Calculated properties

| Compound | Symmetry | System | expt. | Functional | Energy of formation [eV per atom] |
|---|---|---|---|---|---|
| orthorhombic PaRhGa2 | #63 | - | - | DFT-r2SCAN | -0.69 |
| orthorhombic BaHgS2 | #26 | - | - | r2SCAN+rVV10 | -1.38 |
| monoclinic palladium selenite | #12 | - | - | r2SCAN+rVV10 | -0.70 |
| MgZnNF | Imma | - | - | DFT-HSE06 | -1.44 |
| CaCl2F8 | P4/nbm | - | - | DFT-r2SCAN | -1.59 |
| monoclinic Cs3Ni2P2 | #12 | - | - | r2SCAN+rVV10 | -0.45 |
| orthorhombic CaAlO(BO3) | #37 | - | - | DFT-r2SCAN | -3.14 |
| hexagonal Pd6BTe2 | #189 | - | - | DFT-PBE | -0.21 |
| rhombohedral K2Pb2Te3 | #146 | - | - | DFT-r2SCAN | -0.81 |
| tetragonal La2ThIn | #123 | - | - | r2SCAN+rVV10 | -0.29 |
| monoclinic SrHgF4 | #15 | - | - | DFT-r2SCAN | -2.92 |
| orthorhombic Li2MgZnSb2 | #26 | - | - | DFT-HSE06 | -0.51 |
| Hf5Si3 | P63/mcm | - | formation enthalpy = -559 kJ/mol (298 K) | DFT-r2SCAN | -0.79 |
| cubic Y3Pd4Cu4Sb4 | #215 | - | - | DFT-r2SCAN | -0.68 |
| trigonal SrBe2As2 | #164 | - | - | DFT-r2SCAN | -0.72 |
| tetragonal LaYFe4B4 | #123 | - | - | DFT-r2SCAN | -0.29 |
| monoclinic lithium indium chloride | #12 | - | - | r2SCAN+rVV10 | -1.84 |
| RbMgF3 | P63/mmc | - | - | r2SCAN+rVV10 | -3.50 |
| tetragonal iodine | #139 | treated as non-magnetic | - | r2SCAN+D4 | 0.13 |
| Hf3SnC2 MAX phase | - | - | - | DFT-r2SCAN | -0.95 |
| LaCu2Al2 | I4/mmm | - | - | DFT-PBEsol | -0.38 |
| SnSb2Te | R3m | - | - | r2SCAN+rVV10 | -0.12 |
| orthorhombic SrMg2In | #63 | - | - | DFT-r2SCAN | -0.30 |
| cubic Cs2PoI6 | #225 | - | - | r2SCAN+rVV10 | -1.01 |
| cubic Cs2NaBiBr6 | #225 | - | - | r2SCAN+rVV10 | -1.56 |
| orthorhombic Y2Th2FeC3 | #71 | - | - | DFT-r2SCAN | -0.34 |
| BaS | P63/mmc | - | BaS (Fm-3m): formation enthalpy = -460 kJ/mol, or -2.38 eV/atom (298 K) | DFT-r2SCAN | -2.40 |
| CaTc2Si2 | I4/mmm | - | - | DFT-r2SCAN | -0.49 |
| monoclinic Pb2HgS2I2 | #12 | - | - | r2SCAN+rVV10 | -0.58 |
| Mg2RhH2 | I4/mmm | - | - | DFT-r2SCAN | -0.13 |
| orthorhombic NaAuSe | #63 | - | - | r2SCAN+rVV10 | -0.67 |
| tetragonal Ti2RhH2 | #139 | - | - | DFT-PBE | -0.50 |